| Formula | Symmetry | Case | Functional | Remark | Result | experimental value |
|---|---|---|---|---|---|---|
| NiB | Cmcm | - | PBEsol | - | electronic density of states near the Fermi level (within about 0.2 eV) 0.282 states/eV per atom; average band velocity magnitude at EF 4.844 10⁵ m/s; unscreened plasma energy averaged over polarisation directions 4.960 eV; ρ × λ (directional average) 10.82 10⁻¹⁶ Ω m² | - |
| Sc2ZnSi | P4/mmm | at 6 GPa | AM05 | - | electronic density of states near the Fermi level (within about 0.2 eV) 0.618 states/eV per atom; average band velocity magnitude at EF 2.943 10⁵ m/s | - |
| PbPtF6 | R-3m | - | PBEsol | - | a 7.288 Å; unit-cell edge length c 7.058 Å; density ρ 7.922 g/cc; mean nearest-neighbour distance 2.042 Å | a = 7.23, c = 7.07 Å (BaGeF6 type, powder), density = 7.98 g/cm³ (BaGeF6 type, powder) |
| rhombohedral MgZnHf2O6 (magnesium zinc hafnium oxide) | R3 | - | GW (G0W0 from PBEsol) | - | calculated smallest valence-to-conduction band gap at the same k-point 6.473 eV | - |
| K3NaS2O8 | P-3m1 | +2.4% biaxial strain in the (10-10) plane, other dimensions held | PBEsol | - | effective mass of electrons 0.51 m₀ | - |
| cubic Sc6InSnC2 (scandium indium tin carbide) | Fm-3m | +2% [110] uniaxial strain, lateral dimensions fixed | PBE | - | mean nearest-neighbour distance 2.465 Å; shortest Sc nearest-neighbour distance 2.268 Å; maximum distance from Sc to its first-shell neighbors 2.291 Å | - |
| tetragonal Pb2ZrTiO6 (lead zirconium titanium oxide) | P4mm | ordering with P4mm symmetry, 67% of pairs unlike | PBE | - | density ρ 7.520 g/cc; mean nearest-neighbour distance 2.041 Å | - |
| tetragonal Ca2LaCP | P4mm | under biaxial strain of +0.75% in the (001) plane | r2SCAN | doubtful: the gap is so narrow that the bands may be crossed or inverted | calculated smallest valence-to-conduction band gap at the same k-point 0.647 eV | - |
| tetragonal CaMnBi2 intermetallic | I-4m2 | +1.5% uniaxial strain parallel to [100] | PBEsol | - | calculated energy gap 0.00 eV | unstrained CaMnBi2 (P4/nmm): band gap = 0 eV (a metal, no gap) |
| orthorhombic TiSiO4 | Pmma | - | PBE | - | ΔHf -2.91 eV/atom | - |
| trigonal W2N (tungsten nitride) | P-31m | under biaxial strain of +2% in the (0001) plane | PET-OMat-S (machine-learned potential) | - | volume per atom 12.6 Å3/atom | - |
| rhombohedral Zn2SnGeO6 | R3 | under biaxial strain of -1.6% in the (0001) plane | vdW-DF-cx | - | effective mass of electrons 0.21 m₀ | - |
| B2 WMo | - | - | LDA | - | electronic density of states near the Fermi level (within about 0.2 eV) 0.519 states/eV per atom; average band velocity magnitude at EF 6.586 10⁵ m/s | - |
| PbHg2Zn2S5 | Imm2 | - | PBE | - | effective mass of electrons 0.49 m₀ | - |
| rhombohedral SiGe | R-3m | +2% uniaxial strain parallel to [11-20] | GFN1-xTB (tight binding) | - | energy difference ΔE with respect to the unstrained lattice 2.842 meV atom⁻¹; axial stress under uniaxial loading (tensile positive) 1.962 GPa | - |
| NbSe2 (niobium selenide) | - | 2D sheet | PBE | without LO-TO splitting | ω_max(Γ) 286 cm^-1 | - |